First-principles data

bilayer of α-In2Se3-type In2S3 (fourfold side down) on α-In2Se3-type In2S3 (fourfold side up) midway between AcBbA BcCaB and AcBbA CaAbC stacking, under a vertical pressure of 1 GPa, sites lettered from the bottom, anions in capitals by DFT (LDA) (remark: not checked against measurements; a layer's own planes slip at some shifts, so it may keep its form only by symmetry) -> energy (enthalpy) relative to AcBbA BcCaB stacking 32.49 meV per unit cell, interlayer distance between facing atomic planes 2.822 Å